MgRhCu₂ (space group P4/mmm); HSE; D(E) averaged from about 0.4 eV below to about 0.4 eV above E_F: 0.326 states/eV per atom
B₄P₃Sb (space group P3m1), [1-100] axis strained uniaxially by +1%; BEEF-vdW (remark: doubtful: the smearing may have much effect on the result; without LO-TO splitting); highest Γ-point phonon frequency: 781 cm⁻¹